When unstrained ZrS2 (P-3m1) is measured, the density is 3.81 g/cm³.
Task: estimate the PBEsol result for ZrS2 [No. 14] (-1.6% biaxial strain in the (010) plane).
Answer: a-axis lattice constant 5.937 angstrom, unit-cell edge length b 6.415 angstrom, c lattice constant 6.193 angstrom, ρ 4.433 g/cc, mean nearest-neighbour distance 2.532 angstrom and minimum first-shell distance around S 2.504 angstrom

Task: estimate the LDA result for InGa3Se3S [No. 156] (-0.8% biaxial strain in the (0001) plane).
Answer: mean atomic volume 23.7 A^3/atom

Task: estimate the PBEsol result for BaSrCuO3 [No. 44] (-2.25% biaxial strain in the (001) plane).
Answer: a-axis lattice constant 3.578 angstrom, unit-cell edge length b 3.938 angstrom, c lattice constant 12.95 angstrom, ρ 6.122 g/cc, mean nearest-neighbour distance 2.158 angstrom and minimum first-shell distance around O 1.921 angstrom

Task: estimate the PBE0 result for CuSbOSe [No. 160] (at 4 GPa).
Answer: calculated E_gap 1.62 eV